With PBEsol, we obtain for Va_Ba^{×} in BaSrCoWO6 [F-43m] (40-site supercell) (remark: not the ground state) a density of states within about 0.4 eV of the Fermi level of 0.374 states/eV per atom, a spin polarisation near the Fermi level of -78.22 %, a net spin moment of the cell of 14 μB and a largest spin moment on one atom of 2.766 μB.